Calculated properties

Compound, Space group, Case, Method, Remark, Result
AlN (aluminum nitride), F-43m, "Te substituting for N at an intrinsic stacking fault (ISF) on (111), in the q = +1 charge state", PBEsol on rescaled r²SCAN geometries (VASP), not checked against measurements; uncertain by about 0.02 eV from the potential step across the fault, "dopant segregation energy at the site closest to the fault plane, taken from the side of the polar fault with the lower dopant energy, negative values meaning segregation is favored 0.578 eV; minimum segregation energy over sites near the planar fault, for the side of the polar fault on which the defect has the lower energy, negative if bound to the fault -0.227 eV"
ZnO (zinc oxide), P6_3mc, "substitutional Mn on the Zn site at the (10-10) IDB*, in the q = 0 charge state", PBEsol on r²SCAN geometries, not checked against measurements, "E_seg at the site nearest the fault plane, negative for binding -0.015 eV"
AlSb, F-43m, "interstitial Li at the intrinsic stacking fault on (111), charge +1", PBEsol on rescaled r²SCAN geometries (VASP), not checked against measurements; uncertain by about 0.005 eV from the potential step across the fault, "minimum segregation energy over sites in the planar fault, for the side of the polar fault on which the defect has the lower energy, negative if bound to the fault -0.048 eV"
Ag (silver), Fm-3m, Bi replacing Ag at the coherent twin interface with (111) twin plane, RPBE on rescaled r²SCAN geometries (VASP), not checked against measurements, "E_seg at the site nearest the fault plane, negative for binding -0.018 eV"
Au (gold), Fm-3m, Be substituting for Au at an intrinsic stacking fault (ISF) on (111), r²SCAN (VASP), not checked against measurements; a lower structure may be missing, "E_seg at the site nearest the fault plane, negative for binding 0.003 eV; E_seg at the most stable site near the fault, negative for binding -0.009 eV"
Ti, P63/mmc, Zr on Ti's site at the top of the slip by 1/3[-12-10] on (10-10), r2SCAN meta-GGA, not checked against measurements; this method probably overstates the magnetism, "E_seg at the site nearest the fault plane, negative for binding -0.275 eV"
CdSe (cadmium selenide), P6_3mc, "Na replacing Cd at the I2 fault, (0001) plane,, in the q = -1 charge state", HSE06 on r²SCAN geometries (VASP), not checked against measurements; uncertain by about 0.01 eV from the potential step across the fault, "dopant segregation energy at the site closest to the fault plane, taken from the side of the polar fault with the lower dopant energy, negative values meaning segregation is favored 0.033 eV; minimum segregation energy over sites near the planar fault, for the side of the polar fault on which the defect has the lower energy, negative if bound to the fault 0.008 eV"
CoSi(100) slab with one Ir atom substituted at the Si site 0.6 Å below its Co/Si-terminated surface, -, -, RPBE on rescaled rev-vdW-DF2 geometries, the same calculation in rev-vdW-DF2 missed its lab check on pure metals, segregation energy E_seg with respect to the same type of site at a depth of 4.4 Å (negative if this site is favoured) -0.66 eV
HfN, Fm-3m, N vacancy at the coherent twin boundary through the cations on (111), PBEsol on r²SCAN geometries, not checked against measurements; the reference site may not be converged, "E_seg at the site nearest the fault plane, negative for binding -0.080 eV"
Re (rhenium), P6_3/mmc, "Pt replacing Re at the I2 fault, (0001) plane,", PBEsol on r²SCAN geometries, not checked against measurements, "E_seg at the site nearest the fault plane, negative for binding 0.282 eV; E_seg at the most stable site near the fault, negative for binding 0.014 eV"
Ru, Fm-3m, Ir on Ru's site at the coherent twin boundary on (111), RPBE on r²SCAN geometries, not checked against measurements, "E_seg at the site nearest the fault plane, negative for binding 0.130 eV; E_seg at the most stable site near the fault, negative for binding 0.005 eV"
SiC, P63mc, "interstitial Li at the single Shockley stacking fault (4,2) on (0001), 6H polytype, Zhdanov numbers counted towards the Si face, charge +1", HSE06 on r²SCAN geometries, not checked against measurements, "E_seg to the most favorable site near the polar fault's center, referenced to the side where the guest is lower in energy (negative = binding) 0.000 eV"
Zr occupying a single Si vacancy 1.4 Å below the MnP-type RhSi(011) surface with Si termination, -, indexed with b < a < c, r²SCAN+rVV10 on rescaled rev-vdW-DF2 geometries, "the same calculation in rev-vdW-DF2 missed its lab check on pure metals; a whole plane shifted sideways, so it may depend on the slab's size; reference state: a whole plane shifted sideways, so it may depend on the slab's size", segregation energy E_seg with respect to the same type of site at a depth of 4.2 Å (negative if this site is favoured) -0.10 eV
Nb in place of one Si atom 0.6 Å below the Ni-terminated δ-Ni2Si(100) surface, -, axes b < a < c, BEEF-vdW on rescaled rev-vdW-DF2 geometries, "the same calculation in rev-vdW-DF2 missed its lab check on pure metals; reference state: metastable, as a structure with a displaced host atom lies lower", segregation energy E_seg with respect to the same type of site at a depth of 3.5 Å (negative if this site is favoured) -0.07 eV
TiN (titanium nitride), Fm-3m, "Co replacing Ti at the metal-centered coherent twin boundary (cations on the twin plane), (111),", PBEsol on r²SCAN geometries, not checked against measurements, "E_seg at the site nearest the fault plane, negative for binding 0.334 eV; E_seg at the most stable site near the fault, negative for binding 0.006 eV"
GaAs, F-43m, "Mn on Ga's site at the antiphase boundary on (110), after sliding sideways from the ideal structure, charge -1", r²SCAN (VASP), not checked against measurements; the reference site may not be converged, "E_seg at the site nearest the fault plane, negative for binding 0.476 eV; E_seg at the most stable site near the fault, negative for binding -0.088 eV"
Sb_Si defect 0.4 Å beneath the Sc-terminated (010) surface of ScSi, -, "c shortest, b longest axis, Sb relaxes away from the substitutional position", r²SCAN+rVV10 on rescaled rev-vdW-DF2 geometries, "the same calculation in rev-vdW-DF2 missed its lab check on pure metals; run without spin, though it may be magnetic; reference state: run without spin, though it may be magnetic", segregation energy E_seg with respect to the same type of site at a depth of 5.4 Å (negative if this site is favoured) -0.91 eV